Compound; Space group; System; Theory; Remark; Result
BaCaAg2Sn2; C2; -; BLYP; doubtful: it includes the strain energy of another functional's geometry; energy relative to the composition-weighted average of BaAgSn and CaAgSn in their Imm2 forms 12.32 meV/atom
Ge3N4; I-43d; -; AM05; -; computed bandgap energy 1.9 eV
Cr3PtN; Pm-3m; -; r²SCAN; "not the ground state; doubtful"; atomic volume 11 Å³/atom
TiIr2Ga; I4/mmm; -; r²SCAN; -; "density of states within about 0.2 eV of the Fermi energy 0.238 states/eV per atom; Fermi-surface average of vF 7.728 10⁵ m/s; Drude plasma energy ħω_p averaged over directions 5.217 eV; unscreened plasma energy in the basal plane 2.185 eV; Drude plasma energy ħω_p along the c axis 8.491 eV; ρ × λ (directional average) 14.43 10⁻¹⁶ Ω m²"
Sr2PtAl; R3m; +2% uniaxial strain along [11-20], other dimensions held; BEEF-vdW; -; "density of states within about 0.2 eV of the Fermi energy 0.854 states/eV per atom; Fermi-surface average of vF 4.116 10⁵ m/s; E_strained − E_unstrained 1.962 meV/atom; uniaxial stress (tension positive) 0.902 GPa"
IrRbSe₂; P3̄m1; -; r²SCAN; -; "softest optical mode frequency at q = 0 (negative if unstable) 68.35 cm⁻¹; directionally averaged lattice thermal conductivity κL at 300 K 9.043 W/(m·K); in-plane (⊥ c) lattice thermal conductivity at 300 K 12.19 W/(m·K); κL along the c axis at 300 K 2.758 W/(m·K); lattice thermal conductivity (κxx + κyy + κzz)/3 at 300 K with one isotope per element 9.335 W/(m·K)"
Mo6IrPt; Pm-3; -; r²SCAN; -; E_f -0.1 eV atom⁻¹
Zn₃Be₃SeTe₅; P3m1; -; HSE; -; computed bandgap energy 1.9 eV
BiLi₃S₄; I4̄2m; -; GGA-PBEsol; without LO-TO splitting; highest-frequency Γ mode without LO–TO splitting 402 cm⁻¹
Ba2HfS2Se2; I4/mmm; +1.2% biaxial strain in the (001) plane; SG4; -; computed bandgap energy 0.5 eV
Cu2CdGeS2Te2; Fmm2; -; r²SCAN; -; atomic volume 24 Å³/atom
Rb2MnF5Br; I4mm; -; GGA-PBEsol; -; max. atomic spin moment ms 2.521 Bohr magnetons